NbPdCu4 (F-43m) by PBEsol => D(E) averaged from about 0.4 eV below to about 0.4 eV above EF 0.531 states/eV per atom